Simulation summary

PBEsol run on trigonal PbMgSe2 [No. 164] finished: calculated smallest direct gap = 0.720 eV
r²SCAN run on tetragonal GaCu2TiLa [No. 119], lattice parameters set to LaTiIr2Ga values finished: mean distance to the nearest neighbour = 2.697 Å, mean distance from the Cu site to its 5 nearest neighbours = 2.592 Å
SevenNet-0 (machine-learned potential) run on Au2Cu3 [I4/mmm], at 3 GPa (remark: without LO-TO splitting) finished: highest zone-center phonon frequency = 189 cm-1
PET-MAD-S 1.6 (machine-learned potential) run on cubic Pb2CsFrF6 [No. 225], biaxially strained by -2.4% in the (111) plane finished: energy relative to the unstrained cell = 4.033 meV/atom, mean in-plane stress, positive in tension = -1.152 GPa
HSE06 run on orthorhombic TiWHf2Si4 [No. 25] finished: calculated band gap = 0.00 eV
r²SCAN run on orthorhombic Cu4CdSrO6 [No. 25] finished: density of states within about 0.4 eV of the Fermi level = 0.291 states/eV per atom, shear modulus (Hill average) = 34.40 GPa, Young's modulus (Hill average) = 91.19 GPa, highest zone-centre vibration of the computed cell = 607.5 cm⁻¹, Poisson's ratio (Hill average) = 0.326, longitudinal speed of sound in a polycrystal = 4.679 km/s
HSE06 run on orthorhombic AuSr2 [No. 64], lattice parameters set to Ba2Au values (remark: without LO-TO splitting) finished: highest zone-center phonon frequency = 91 cm-1
PBEsol run on tetragonal In2MgSe4 [No. 121] (remark: without LO-TO splitting) finished: highest zone-center phonon frequency = 283 cm-1
r²SCAN run on monoclinic Al4N3As [No. 8] finished: volume = 13.0 Å³/atom
PBEsol run on hexagonal Au2ScInSi2 [No. 187] finished: volume = 17.9 Å³/atom
BLYP run on tetragonal Pt2Si [No. 139], biaxially strained by +1.2% in the (100) plane finished: lowest optical phonon at the zone centre (negative if imaginary) = 98.84 cm⁻¹
PET-MAD-S 1.6+D3(BJ) (machine-learned potential) run on cubic Ra2NaO6Br [No. 225], biaxially strained by -0.5% in the (001) plane finished: lowest optical phonon at the zone centre (negative if imaginary) = 92.51 cm⁻¹
vdW-DF-cx run on Ta2WTi [Fm-3m], on the lattice of Ta2WCu (remark: without LO-TO splitting) finished: highest zone-center phonon frequency = 256 cm-1
optPBE-vdW run on super-Cmcm InSb, [100] axis strained uniaxially by +2.4% finished: calculated band gap = 0.00 eV; vs measured: unstrained InSb (sphalerite, F-43m): band gap 0.18 eV (at Γ)
PET-OMAD-S (machine-learned potential) run on hexagonal Au2ScHgSi2 [No. 187], biaxially strained by +3% in the (0001) plane finished: volume = 18.2 Å³/atom
r²SCAN run on triclinic CuSrLiClF5 [No. 1] finished: density = 3.711 g/cm³, mean distance to the nearest neighbour = 2.007 Å, lattice constant a = 5.260 Å, lattice constant b = 5.282 Å, lattice constant c = 5.414 Å, mean distance from F to its 2 nearest neighbours = 1.960 Å
WC run on GeSi2 [P-3m1], +1% biaxial strain in the (0001) plane finished: calculated smallest direct gap = 0.886 eV
r²SCAN run on SiGe5 [Imm2] (remark: without LO-TO splitting) finished: highest zone-center phonon frequency = 395 cm-1
r²SCAN run on orthorhombic Al4BSb5 [No. 44] finished: lowest optical phonon at the zone centre (negative if imaginary) = 56.05 cm⁻¹, mean lattice thermal conductivity at 300 K = 31.32 W/(m K), mean lattice thermal conductivity at 300 K with a single isotope of each element = 32.63 W/(m K)
r²SCAN run on trigonal Ir4Cu3Ge2 [No. 164] (remark: without LO-TO splitting) finished: highest zone-center phonon frequency = 250 cm-1
PBEsol run on RhPt3 [P4/mmm] finished: volume = 14.7 Å³/atom
GAM run on NbZr2TiN4 [Pmm2] finished: calculated band gap = 0.00 eV
HSE06 run on NbMo4Pt2Al [P-4m2], on the lattice of NbMo4Pt2Cu finished: calculated band gap = 0.00 eV
r²SCAN run on rhombohedral Al2Ga3P2Sb3 [No. 160], biaxially strained by +0.5% in the (0001) plane finished: energy relative to the unstrained cell = 0.591 meV/atom, mean in-plane stress, positive in tension = 0.740 GPa